Relaxed structures from a DFT study of the reaction O-H* + O-Mn(C5H5)* → (O)2Mn* + CpH (later ligand exchange; following O-H* + MnCp2 → O-Mn(C5H5)* + CpH; the grafted Mn is bonded to one O and one OH of the surface) on amorphous SiO2 with 4.1 OH per nm²

They can include metastable forms and reference structures, such as a clean host or a free molecule. Learned potentials proposed many of the starting structures, and made any amorphous part.

A slab (C5H16MnO60Si29, net moment 1 μB), relaxed in r2SCAN+rVV10 with the first 34 atoms held:
111
Lattice="12.0481 0 0 -0.1842 12.0409 0 0 0 25" pbc="T T F"
H 6.495 8.504 6
H 1.397 2.37 6.221
H 5.891 4.253 6.189
H 11.44 11.547 6.235
O 0.269 11.591 6.618
O 0.771 2.226 6.933
O 8.161 3.645 7.092
H 10.633 4.226 7.212
Si 6.606 3.958 7.436
Si 6.571 8.685 7.449
Si 0.771 0.764 7.654
O 7.192 10.182 7.744
H 2.94 4.14 7.884
Si 9.444 3.98 8.027
O 5.941 2.668 8.148
O 7.549 7.546 8.092
O 5.076 8.57 8.086
O 2.237 0.405 8.21
O 6.488 5.182 8.481
O 9.145 0.083 8.704
O 11.695 0.874 8.784
O 9.067 5.368 8.81
O 3.884 10.753 8.875
O 9.703 2.679 8.951
Si 7.654 6.183 8.968
Si 7.948 10.878 9.001
Si 3.326 0.06 9.347
Si 10.2 1.178 9.301
Si 4.285 9.267 9.312
O 8.806 9.659 9.647
O 2.968 8.441 9.835
O 6.863 11.426 10.101
O 5.329 9.28 10.562
O 2.308 11.819 10.685
Si 3.002 4.288 9.327
O 2.986 5.882 9.459
O 4.472 1.167 9.664
Si 5.361 2.52 9.673
O 4.38 3.754 9.988
O 1.801 3.553 10.133
O 7.324 6.434 10.532
Si 2.845 7.018 10.569
O 10.303 1.069 10.905
O 6.499 2.642 10.854
Si 9.22 9.479 11.205
O 1.407 6.789 11.28
O 11.717 3.227 11.527
O 4.149 7.015 11.547
O 10.713 9.989 11.461
Si 1.286 3.281 11.65
O 9.019 7.97 11.709
Si 7.095 11.45 11.717
O 9.027 3.152 11.799
Si 10.44 2.329 11.92
Si 4.959 8.394 11.902
Si 7.59 2.428 12.039
Si 7.673 7.101 11.96
Si 2.009 0.266 12.142
O 7.874 0.85 12.116
O 8.222 10.38 12.086
O 1.951 1.899 12.216
O 0.332 11.776 12.351
H 4.731 4.63 12.512
O 6.407 7.997 12.485
O 1.668 4.548 12.604
Si 1.159 6.092 12.732
O 5.862 11.191 12.732
O 3.934 9.213 12.843
Si 11.452 10.541 12.784
O 7.984 6.056 13.132
O 11.687 6.101 13.308
O 0.259 9.282 13.31
O 2.753 11.596 13.272
O 10.718 1.798 13.409
O 7.188 2.752 13.609
C 4.586 4.538 13.579
O 1.94 7.125 13.727
H 4.032 2.374 13.865
O 10.42 11.175 13.878
Si 3.339 10.233 13.955
C 4.182 3.357 14.286
H 4.977 6.616 14.333
Si 1.135 8.405 14.361
Si 5.972 11.149 14.389
Si 10.375 0.635 14.476
C 4.719 5.588 14.539
Si 8.19 6.253 14.747
O 6.271 0.628 14.91
O 8.843 0.92 14.904
Si 7.445 1.708 14.902
Mn 6.06 4.097 14.915
Si 11.318 6.384 14.897
H 7.278 9.336 14.873
O 2.249 9.455 14.883
O 7.212 10.308 14.937
O 4.548 10.622 14.934
O 9.746 6.621 15.007
O 7.344 7.601 15.204
O 0.074 7.733 15.387
O 7.714 4.969 15.529
O 11.374 0.904 15.722
C 4.059 3.682 15.654
H 11.571 4.285 15.685
C 4.397 5.043 15.825
O 11.867 5.185 15.834
H 6.931 7.511 16.066
O 7.236 2.681 16.178
H 7.797 3.504 16.218
H 11.473 0.228 16.393
H 3.844 2.981 16.447
H 4.43 5.567 16.769

A slab (C5H16MnO60Si29, net moment 5 μB), relaxed in r2SCAN+rVV10 with the first 34 atoms held:
111
Lattice="12.0481 0 0 -0.1842 12.0409 0 0 0 25" pbc="T T F"
H 6.495 8.504 6
H 1.397 2.37 6.221
H 5.891 4.253 6.189
H 11.44 11.547 6.235
O 0.269 11.591 6.618
O 0.771 2.226 6.933
O 8.161 3.645 7.092
H 10.633 4.226 7.212
Si 6.606 3.958 7.436
Si 6.571 8.685 7.449
Si 0.771 0.764 7.654
O 7.192 10.182 7.744
H 2.94 4.14 7.884
Si 9.444 3.98 8.027
O 5.941 2.668 8.148
O 7.549 7.546 8.092
O 5.076 8.57 8.086
O 2.237 0.405 8.21
O 6.488 5.182 8.481
O 9.145 0.083 8.704
O 11.695 0.874 8.784
O 9.067 5.368 8.81
O 3.884 10.753 8.875
O 9.703 2.679 8.951
Si 7.654 6.183 8.968
Si 7.948 10.878 9.001
Si 3.326 0.06 9.347
Si 10.2 1.178 9.301
Si 4.285 9.267 9.312
O 8.806 9.659 9.647
O 2.968 8.441 9.835
O 6.863 11.426 10.101
O 5.329 9.28 10.562
O 2.308 11.819 10.685
Si 3.026 4.294 9.322
O 3.041 5.89 9.439
O 4.471 1.164 9.66
Si 5.366 2.512 9.668
O 4.392 3.747 9.994
O 1.815 3.579 10.127
O 7.343 6.412 10.548
Si 2.845 7.013 10.552
O 6.525 2.618 10.814
O 10.334 1.087 10.904
O 1.384 6.76 11.209
Si 9.185 9.476 11.217
O 11.734 3.263 11.505
O 10.663 10.025 11.49
Si 1.301 3.305 11.64
O 4.12 7.027 11.57
O 9.013 7.962 11.726
Si 7.091 11.479 11.715
O 9.042 3.18 11.75
Si 10.455 2.368 11.896
Si 4.956 8.395 11.905
Si 7.618 2.431 11.998
Si 7.673 7.081 11.984
Si 1.994 0.284 12.131
O 7.945 0.854 12.068
O 8.148 10.34 12.097
O 1.956 1.918 12.205
O 0.308 11.814 12.338
O 6.395 7.97 12.487
O 1.682 4.572 12.598
Si 1.145 6.111 12.683
O 5.835 11.319 12.726
Si 11.401 10.61 12.798
H 4.884 4.758 12.9
O 3.975 9.244 12.865
O 7.976 6.071 13.203
O 11.683 6.093 13.285
O 2.722 11.604 13.264
O 10.723 1.874 13.402
O 0.19 9.361 13.373
O 7.165 2.789 13.519
O 1.896 7.209 13.626
C 4.46 4.71 13.893
O 10.364 11.268 13.871
Si 3.339 10.263 13.955
H 4.159 2.52 14.21
Si 1.109 8.447 14.343
Si 5.93 11.298 14.383
Si 10.324 0.728 14.468
H 4.37 6.854 14.494
C 4.079 3.53 14.582
C 4.188 5.817 14.729
H 7.344 9.55 14.691
Si 7.4 1.844 14.843
Si 8.225 6.354 14.8
O 6.208 0.773 14.926
O 8.793 1.034 14.869
Si 11.385 6.339 14.892
O 2.254 9.464 14.872
O 7.196 10.484 14.924
O 4.527 10.719 14.933
O 9.812 6.49 15.072
O 7.559 7.832 15.115
O 0.096 7.715 15.38
H 11.839 4.235 15.57
O 11.308 0.985 15.732
Mn 5.79 4.54 15.833
O -0.026 5.152 15.787
O 7.604 5.255 15.755
C 3.581 3.907 15.855
C 3.652 5.329 15.95
H 7.85 3.596 16.136
H 7.484 8.019 16.056
O 7.272 2.794 16.16
H 11.347 0.328 16.428
H 3.185 3.24 16.607
H 3.305 5.928 16.779

A slab (C5H16MnO60Si29, net moment 1 μB), relaxed in r2SCAN+rVV10 with the first 34 atoms held:
111
Lattice="12.0481 0 0 -0.1842 12.0409 0 0 0 25" pbc="T T F"
H 6.495 8.504 6
H 1.397 2.37 6.221
H 5.891 4.253 6.189
H 11.44 11.547 6.235
O 0.269 11.591 6.618
O 0.771 2.226 6.933
O 8.161 3.645 7.092
H 10.633 4.226 7.212
Si 6.606 3.958 7.436
Si 6.571 8.685 7.449
Si 0.771 0.764 7.654
O 7.192 10.182 7.744
H 2.94 4.14 7.884
Si 9.444 3.98 8.027
O 5.941 2.668 8.148
O 7.549 7.546 8.092
O 5.076 8.57 8.086
O 2.237 0.405 8.21
O 6.488 5.182 8.481
O 9.145 0.083 8.704
O 11.695 0.874 8.784
O 9.067 5.368 8.81
O 3.884 10.753 8.875
O 9.703 2.679 8.951
Si 7.654 6.183 8.968
Si 7.948 10.878 9.001
Si 3.326 0.06 9.347
Si 10.2 1.178 9.301
Si 4.285 9.267 9.312
O 8.806 9.659 9.647
O 2.968 8.441 9.835
O 6.863 11.426 10.101
O 5.329 9.28 10.562
O 2.308 11.819 10.685
Si 3.004 4.287 9.328
O 2.989 5.882 9.458
O 4.472 1.167 9.665
Si 5.364 2.519 9.674
O 4.382 3.753 9.989
O 1.803 3.556 10.139
O 7.322 6.432 10.532
Si 2.846 7.018 10.566
O 10.304 1.065 10.904
O 6.502 2.641 10.856
Si 9.219 9.475 11.204
O 1.405 6.791 11.274
O 11.716 3.224 11.525
O 10.715 9.979 11.455
O 4.146 7.016 11.55
Si 1.283 3.279 11.653
O 9.018 7.966 11.708
Si 7.096 11.448 11.718
O 9.032 3.146 11.804
Si 10.444 2.321 11.926
Si 4.959 8.394 11.902
Si 7.594 2.426 12.04
Si 7.671 7.098 11.96
Si 2.007 0.263 12.143
O 7.875 0.847 12.117
O 8.222 10.376 12.085
O 1.948 1.897 12.218
O 0.333 11.765 12.35
H 4.725 4.655 12.525
O 6.405 7.995 12.484
O 1.661 4.549 12.61
Si 1.153 6.096 12.723
O 5.864 11.19 12.735
O 3.935 9.212 12.845
Si 11.45 10.533 12.78
O 7.978 6.054 13.134
O 11.687 6.112 13.309
O 0.259 9.272 13.305
O 2.753 11.596 13.273
O 10.732 1.775 13.405
O 7.193 2.751 13.611
C 4.578 4.535 13.589
O 1.943 7.116 13.726
H 4.063 2.358 13.821
O 10.413 11.161 13.87
Si 3.341 10.234 13.955
C 4.19 3.333 14.266
H 4.93 6.602 14.388
Si 1.136 8.4 14.356
Si 5.976 11.151 14.392
Si 10.385 0.622 14.479
C 4.694 5.565 14.574
Si 8.175 6.266 14.75
O 6.279 0.631 14.912
O 8.854 0.917 14.907
Si 7.459 1.707 14.902
Mn 6.059 4.093 14.924
Si 11.286 6.388 14.89
H 7.273 9.335 14.898
O 2.251 9.45 14.879
O 7.213 10.31 14.943
O 4.548 10.627 14.935
O 9.725 6.669 15.002
O 7.322 7.61 15.208
O 0.083 7.719 15.385
O 7.691 4.988 15.534
C 4.06 3.619 15.642
O 11.393 0.85 15.723
C 4.378 4.983 15.849
O 11.626 5.104 15.812
H 0.477 4.774 15.868
H 6.805 7.468 16.004
O 7.245 2.686 16.175
H 7.82 3.496 16.226
H 11.471 0.159 16.382
H 3.864 2.891 16.416
H 4.409 5.481 16.807

A slab (C5H16MnO60Si29, net moment 5 μB), relaxed in r2SCAN+rVV10 with the first 34 atoms held:
111
Lattice="12.0481 0 0 -0.1842 12.0409 0 0 0 25" pbc="T T F"
H 6.495 8.504 6
H 1.397 2.37 6.221
H 5.891 4.253 6.189
H 11.44 11.547 6.235
O 0.269 11.591 6.618
O 0.771 2.226 6.933
O 8.161 3.645 7.092
H 10.633 4.226 7.212
Si 6.606 3.958 7.436
Si 6.571 8.685 7.449
Si 0.771 0.764 7.654
O 7.192 10.182 7.744
H 2.94 4.14 7.884
Si 9.444 3.98 8.027
O 5.941 2.668 8.148
O 7.549 7.546 8.092
O 5.076 8.57 8.086
O 2.237 0.405 8.21
O 6.488 5.182 8.481
O 9.145 0.083 8.704
O 11.695 0.874 8.784
O 9.067 5.368 8.81
O 3.884 10.753 8.875
O 9.703 2.679 8.951
Si 7.654 6.183 8.968
Si 7.948 10.878 9.001
Si 3.326 0.06 9.347
Si 10.2 1.178 9.301
Si 4.285 9.267 9.312
O 8.806 9.659 9.647
O 2.968 8.441 9.835
O 6.863 11.426 10.101
O 5.329 9.28 10.562
O 2.308 11.819 10.685
Si 3.024 4.282 9.32
O 3.037 5.878 9.448
O 4.473 1.16 9.66
Si 5.366 2.509 9.664
O 4.388 3.739 9.997
O 1.809 3.548 10.101
O 7.345 6.412 10.548
Si 2.847 7.014 10.546
O 6.537 2.614 10.794
O 10.335 1.089 10.903
O 1.373 6.788 11.186
Si 9.174 9.481 11.219
O 11.738 3.259 11.509
O 10.645 10.047 11.491
Si 1.305 3.292 11.622
O 4.112 7.026 11.578
O 9.022 7.963 11.709
Si 7.082 11.486 11.718
O 9.048 3.18 11.756
Si 10.459 2.364 11.904
Si 4.968 8.387 11.911
Si 7.62 2.434 11.984
Si 7.695 7.07 11.985
Si 1.984 0.279 12.13
O 7.949 0.858 12.068
O 8.122 10.329 12.1
O 1.964 1.914 12.203
O 0.293 11.824 12.338
O 1.718 4.581 12.539
O 6.4 7.939 12.502
Si 1.14 6.105 12.64
O 5.825 11.355 12.737
Si 11.381 10.626 12.801
O 4 9.239 12.883
O 8.045 6.052 13.184
O 11.686 6.061 13.244
O 2.699 11.579 13.258
O 10.726 1.862 13.403
O 0.172 9.368 13.367
O 7.129 2.809 13.49
O 1.885 7.187 13.618
H 3.936 5.519 13.671
O 10.339 11.271 13.878
Si 3.329 10.252 13.958
H 4.139 2.868 14.054
Si 1.08 8.431 14.32
Si 5.902 11.34 14.396
Si 10.307 0.739 14.481
C 3.841 5.007 14.615
H 7.326 9.589 14.692
Si 7.382 1.891 14.827
C 3.968 3.609 14.82
Si 8.356 6.378 14.766
O 6.191 0.819 14.947
O 8.772 1.079 14.865
Si 11.471 6.205 14.878
O 8.199 8.02 14.906
O 2.24 9.432 14.86
O 7.156 10.514 14.946
O 4.495 10.757 14.939
O 9.907 6.072 15.155
O 0.042 7.68 15.329
H 8.811 8.416 15.533
O 0.167 5.025 15.688
O 7.425 5.544 15.729
O 11.272 0.949 15.761
H 1.12 5.062 15.831
Mn 5.745 4.647 15.906
C 3.595 5.617 15.872
O 7.265 2.899 16.113
H 7.911 3.628 16.129
H 3.477 6.677 16.05
C 3.818 3.351 16.205
H 11.319 0.263 16.427
H 3.86 2.38 16.675
C 3.599 4.593 16.862
H 3.433 4.731 17.92

A slab (C5H16MnO60Si29, net moment 1 μB), relaxed in r2SCAN+rVV10 with the first 34 atoms held:
111
Lattice="12.0481 0 0 -0.1842 12.0409 0 0 0 25" pbc="T T F"
H 6.495 8.504 6
H 1.397 2.37 6.221
H 5.891 4.253 6.189
H 11.44 11.547 6.235
O 0.269 11.591 6.618
O 0.771 2.226 6.933
O 8.161 3.645 7.092
H 10.633 4.226 7.212
Si 6.606 3.958 7.436
Si 6.571 8.685 7.449
Si 0.771 0.764 7.654
O 7.192 10.182 7.744
H 2.94 4.14 7.884
Si 9.444 3.98 8.027
O 5.941 2.668 8.148
O 7.549 7.546 8.092
O 5.076 8.57 8.086
O 2.237 0.405 8.21
O 6.488 5.182 8.481
O 9.145 0.083 8.704
O 11.695 0.874 8.784
O 9.067 5.368 8.81
O 3.884 10.753 8.875
O 9.703 2.679 8.951
Si 7.654 6.183 8.968
Si 7.948 10.878 9.001
Si 3.326 0.06 9.347
Si 10.2 1.178 9.301
Si 4.285 9.267 9.312
O 8.806 9.659 9.647
O 2.968 8.441 9.835
O 6.863 11.426 10.101
O 5.329 9.28 10.562
O 2.308 11.819 10.685
Si 3 4.289 9.33
O 2.973 5.883 9.464
O 4.472 1.168 9.665
Si 5.361 2.523 9.674
O 4.382 3.758 9.985
O 1.807 3.549 10.145
O 7.325 6.442 10.528
Si 2.841 7.019 10.576
O 10.314 1.07 10.904
O 6.501 2.64 10.856
Si 9.217 9.476 11.207
O 1.409 6.794 11.3
O 11.726 3.222 11.54
O 4.152 7.012 11.547
O 10.71 9.992 11.462
Si 1.295 3.282 11.664
O 9.015 7.974 11.718
Si 7.101 11.47 11.704
O 9.035 3.16 11.795
Si 10.444 2.331 11.92
Si 4.964 8.387 11.9
Si 7.601 2.432 12.033
Si 7.671 7.091 11.966
Si 2.023 0.265 12.15
O 7.908 0.856 12.085
O 8.218 10.386 12.099
O 1.962 1.897 12.227
O 0.344 11.773 12.371
O 6.414 8.007 12.482
H 4.675 4.52 12.571
O 1.666 4.551 12.617
O 5.86 11.25 12.717
Si 1.156 6.095 12.754
O 3.944 9.217 12.838
Si 11.471 10.526 12.78
O 7.965 6.038 13.124
O 11.686 6.123 13.329
O 0.284 9.271 13.295
O 2.774 11.594 13.276
O 10.705 1.783 13.408
O 7.203 2.716 13.609
C 4.586 4.488 13.648
O 1.953 7.119 13.746
O 10.421 11.143 13.88
Si 3.352 10.225 13.958
H 4.019 2.35 14.084
H 5.071 6.591 14.276
C 4.216 3.35 14.442
Si 1.149 8.402 14.368
H 8.036 10.36 14.411
Si 5.962 11.175 14.364
Si 10.382 0.616 14.468
C 4.787 5.585 14.537
Si 8.149 6.28 14.758
O 7.179 10.199 14.824
O 6.273 0.625 14.949
O 8.822 0.807 14.855
Si 7.469 1.69 14.912
Mn 6.134 4.081 14.92
Si 11.248 6.45 14.896
O 9.692 6.793 14.938
O 2.259 9.461 14.886
O 4.578 10.601 14.932
H 7.241 8.366 15.123
O 7.171 7.426 15.336
O 0.074 7.757 15.391
O 7.852 4.892 15.456
O 11.357 0.895 15.724
C 4.177 3.757 15.797
H 11.148 4.437 15.892
C 4.54 5.119 15.866
O 11.682 5.233 15.868
O 7.366 2.659 16.189
H 7.884 3.528 16.153
H 11.427 0.249 16.429
H 4.003 3.106 16.641
H 4.668 5.698 16.769

A slab (C5H16MnO60Si29, net moment 5 μB), relaxed in r2SCAN+rVV10 with the first 34 atoms held:
111
Lattice="12.0481 0 0 -0.1842 12.0409 0 0 0 25" pbc="T T F"
H 6.495 8.504 6
H 1.397 2.37 6.221
H 5.891 4.253 6.189
H 11.44 11.547 6.235
O 0.269 11.591 6.618
O 0.771 2.226 6.933
O 8.161 3.645 7.092
H 10.633 4.226 7.212
Si 6.606 3.958 7.436
Si 6.571 8.685 7.449
Si 0.771 0.764 7.654
O 7.192 10.182 7.744
H 2.94 4.14 7.884
Si 9.444 3.98 8.027
O 5.941 2.668 8.148
O 7.549 7.546 8.092
O 5.076 8.57 8.086
O 2.237 0.405 8.21
O 6.488 5.182 8.481
O 9.145 0.083 8.704
O 11.695 0.874 8.784
O 9.067 5.368 8.81
O 3.884 10.753 8.875
O 9.703 2.679 8.951
Si 7.654 6.183 8.968
Si 7.948 10.878 9.001
Si 3.326 0.06 9.347
Si 10.2 1.178 9.301
Si 4.285 9.267 9.312
O 8.806 9.659 9.647
O 2.968 8.441 9.835
O 6.863 11.426 10.101
O 5.329 9.28 10.562
O 2.308 11.819 10.685
Si 3.012 4.295 9.331
O 3.002 5.89 9.472
O 4.471 1.166 9.663
Si 5.364 2.518 9.668
O 4.386 3.752 9.988
O 1.812 3.575 10.15
O 7.325 6.417 10.536
Si 2.838 7.023 10.581
O 6.53 2.635 10.808
O 10.36 1.094 10.9
Si 9.197 9.471 11.215
O 1.399 6.79 11.292
O 10.688 9.987 11.486
O 11.742 3.272 11.554
O 4.127 7.034 11.585
Si 1.309 3.309 11.671
O 9.003 7.96 11.714
Si 7.114 11.498 11.703
O 9.06 3.187 11.766
Si 10.466 2.361 11.913
Si 4.965 8.401 11.911
O 7.986 0.869 12.003
Si 7.63 2.439 11.984
Si 7.663 7.077 11.969
Si 2.011 0.282 12.14
O 8.179 10.364 12.106
O 1.961 1.913 12.222
O 0.333 11.783 12.357
O 6.411 7.997 12.482
O 1.708 4.572 12.631
O 5.875 11.378 12.743
Si 1.175 6.112 12.762
Si 11.455 10.548 12.789
O 3.995 9.266 12.866
O 7.941 6.05 13.172
O 0.277 9.303 13.326
O 2.758 11.617 13.27
O 10.726 1.812 13.401
O 11.719 6.131 13.372
O 7.165 2.739 13.512
O 1.978 7.166 13.718
H 4.303 5.495 13.778
O 10.405 11.176 13.879
Si 3.367 10.277 13.964
H 4.356 2.89 14.447
Si 1.177 8.435 14.368
Si 5.944 11.315 14.393
Si 10.344 0.655 14.45
H 8.009 10.469 14.513
O 8.766 0.848 14.753
Si 7.456 1.81 14.835
C 4.245 5.094 14.779
Si 8.207 6.463 14.751
O 9.695 7.131 14.783
Si 11.197 6.563 14.879
O 2.29 9.485 14.891
O 7.128 10.304 14.869
O 4.562 10.717 14.946
O 6.238 0.766 14.998
C 4.276 3.721 15.133
H 7.066 8.45 15.051
O 7.109 7.514 15.302
O 0.137 7.765 15.413
O 8.069 5.179 15.691
O 11.257 0.914 15.755
O 11.278 5.297 15.879
H 8.101 3.588 15.963
C 4.126 5.853 15.97
H 4.088 6.93 16.035
O 7.539 2.78 16.126
Mn 6.167 4.774 16.106
H 10.434 4.971 16.208
H 11.33 0.235 16.427
C 4.19 3.625 16.543
H 4.19 2.711 17.117
C 4.106 4.947 17.067
H 3.994 5.212 18.108

A slab (C5H16MnO60Si29, net moment 5 μB), relaxed in r2SCAN+rVV10 with the first 34 atoms held:
111
Lattice="12.0481 0 0 -0.1842 12.0409 0 0 0 25" pbc="T T F"
H 6.495 8.504 6
H 1.397 2.37 6.221
H 5.891 4.253 6.189
H 11.44 11.547 6.236
O 0.269 11.59 6.618
O 0.771 2.226 6.933
O 8.161 3.645 7.092
H 10.634 4.226 7.212
Si 6.606 3.958 7.436
Si 6.571 8.685 7.449
Si 0.771 0.764 7.654
O 7.192 10.182 7.744
H 2.94 4.14 7.884
Si 9.444 3.98 8.027
O 5.941 2.668 8.148
O 7.549 7.546 8.092
O 5.076 8.57 8.086
O 2.237 0.405 8.21
O 6.488 5.182 8.481
O 9.145 0.083 8.704
O 11.695 0.874 8.784
O 9.067 5.368 8.81
O 3.884 10.753 8.875
O 9.703 2.679 8.951
Si 7.654 6.183 8.968
Si 7.948 10.878 9
Si 3.326 0.06 9.346
Si 10.2 1.178 9.301
Si 4.285 9.267 9.312
O 8.806 9.659 9.647
O 2.968 8.441 9.835
O 6.863 11.426 10.101
O 5.329 9.28 10.562
O 2.308 11.819 10.685
Si 3.014 4.291 9.328
O 3.007 5.887 9.455
O 4.469 1.166 9.66
Si 5.364 2.515 9.668
O 4.385 3.749 9.99
O 1.808 3.576 10.146
O 7.34 6.413 10.545
Si 2.843 7.018 10.566
O 6.528 2.623 10.805
O 10.348 1.091 10.902
Si 9.196 9.482 11.218
O 1.396 6.784 11.261
O 11.735 3.264 11.549
O 10.68 10.01 11.509
O 4.129 7.022 11.571
Si 1.302 3.304 11.664
O 9.007 7.97 11.726
Si 7.103 11.494 11.704
O 9.043 3.185 11.752
Si 10.448 2.363 11.91
Si 4.956 8.397 11.905
O 7.957 0.865 12.047
Si 7.612 2.44 12.001
Si 7.664 7.089 11.973
Si 2.012 0.278 12.144
O 8.173 10.365 12.101
O 1.96 1.914 12.223
O 0.335 11.788 12.381
O 6.4 7.989 12.481
O 1.699 4.573 12.623
Si 1.172 6.118 12.731
O 5.845 11.326 12.708
O 3.963 9.248 12.847
Si 11.421 10.584 12.825
O 7.952 6.09 13.209
O 11.714 6.125 13.345
O 2.767 11.616 13.27
O 10.693 1.842 13.41
O 0.208 9.323 13.391
O 7.148 2.791 13.509
H 4.588 5.35 13.723
O 1.955 7.183 13.69
O 10.362 11.241 13.888
Si 3.366 10.265 13.956
Si 1.159 8.444 14.373
Si 5.931 11.327 14.358
Si 10.292 0.706 14.485
H 3.699 2.928 14.475
C 4.319 5.058 14.728
H 8.054 10.692 14.668
O 8.735 0.957 14.835
Si 8.184 6.539 14.771
O 6.182 0.79 14.893
Si 7.379 1.888 14.883
Si 11.285 6.473 14.9
O 9.749 6.907 14.931
O 2.283 9.484 14.883
O 7.162 10.384 14.866
O 4.58 10.673 14.927
H 7.232 8.638 15.033
C 3.839 3.782 15.123
O 7.222 7.699 15.289
O 0.162 7.722 15.431
O 11.227 0.799 15.8
H 8.237 4.445 15.753
O 7.794 5.312 15.772
O 11.46 5.17 15.85
C 4.376 5.885 15.875
H 4.707 6.913 15.901
O 7.327 2.84 16.137
H 0.305 4.899 16.079
Mn 5.926 4.21 16.28
H 11.091 1.536 16.397
C 3.608 3.81 16.518
C 3.953 5.111 16.993
H 3.258 2.986 17.122
H 3.855 5.465 18.009

A slab (C5H16MnO60Si29, net moment 3 μB), relaxed in r2SCAN+rVV10 with the first 34 atoms held:
111
Lattice="12.0481 0 0 -0.1842 12.0409 0 0 0 25" pbc="T T F"
H 6.495 8.504 6
H 1.397 2.37 6.221
H 5.891 4.253 6.189
H 11.44 11.547 6.236
O 0.269 11.59 6.618
O 0.771 2.226 6.933
O 8.161 3.645 7.092
H 10.634 4.226 7.212
Si 6.606 3.958 7.436
Si 6.571 8.685 7.449
Si 0.771 0.764 7.654
O 7.192 10.182 7.744
H 2.94 4.14 7.884
Si 9.444 3.98 8.027
O 5.941 2.668 8.148
O 7.549 7.546 8.092
O 5.076 8.57 8.086
O 2.237 0.405 8.21
O 6.488 5.182 8.481
O 9.145 0.083 8.704
O 11.695 0.874 8.784
O 9.067 5.368 8.81
O 3.884 10.753 8.875
O 9.703 2.679 8.951
Si 7.654 6.183 8.968
Si 7.948 10.878 9
Si 3.326 0.06 9.346
Si 10.2 1.178 9.301
Si 4.285 9.267 9.312
O 8.806 9.659 9.647
O 2.968 8.441 9.835
O 6.863 11.426 10.101
O 5.329 9.28 10.562
O 2.308 11.819 10.685
Si 3.016 4.293 9.331
O 3.014 5.89 9.459
O 4.47 1.165 9.661
Si 5.367 2.515 9.668
O 4.385 3.747 9.989
O 1.81 3.589 10.158
O 7.331 6.409 10.543
Si 2.847 7.019 10.57
O 6.535 2.627 10.799
O 10.36 1.092 10.901
Si 9.195 9.48 11.218
O 1.402 6.779 11.272
O 10.683 9.995 11.509
O 11.74 3.267 11.565
O 4.128 7.029 11.581
Si 1.307 3.306 11.675
O 9.002 7.965 11.716
Si 7.108 11.498 11.705
O 9.055 3.186 11.754
Si 10.456 2.357 11.916
Si 4.955 8.404 11.908
O 7.976 0.867 12.02
Si 7.622 2.44 11.994
Si 7.656 7.092 11.965
Si 2.013 0.278 12.143
O 8.173 10.363 12.102
O 1.961 1.912 12.225
O 0.338 11.778 12.372
O 6.402 8 12.478
O 1.702 4.57 12.646
Si 1.178 6.117 12.742
O 5.857 11.352 12.723
Si 11.432 10.57 12.82
O 3.971 9.258 12.854
O 7.935 6.097 13.209
O 11.715 6.132 13.349
O 2.763 11.618 13.271
O 10.7 1.824 13.414
O 0.226 9.309 13.382
O 7.155 2.779 13.499
O 1.967 7.173 13.705
O 10.385 11.225 13.889
Si 3.369 10.274 13.962
H 4.528 5.655 14.118
Si 1.173 8.441 14.378
Si 5.929 11.352 14.376
Si 10.282 0.686 14.482
H 4.176 3.003 14.593
Si 8.187 6.607 14.745
H 8.036 10.696 14.724
O 8.715 0.905 14.794
O 9.724 7.102 14.831
O 6.181 0.812 14.924
Si 7.395 1.895 14.882
Si 11.225 6.543 14.867
O 2.29 9.484 14.889
O 7.139 10.383 14.889
O 4.572 10.698 14.935
C 4.498 5.17 15.082
H 7.15 8.639 15.052
C 4.35 3.776 15.327
O 7.154 7.692 15.284
O 0.166 7.72 15.433
O 11.177 0.81 15.824
O 11.186 5.237 15.831
O 7.962 5.348 15.778
H 8.635 4.659 15.869
H -0.046 4.769 16.017
O 7.465 2.841 16.14
Mn 6.22 4.278 16.062
C 4.632 5.82 16.348
H 10.837 1.352 16.537
H 4.85 6.87 16.482
C 4.379 3.594 16.771
H 4.292 2.646 17.28
C 4.49 4.873 17.382
H 4.561 5.075 18.439
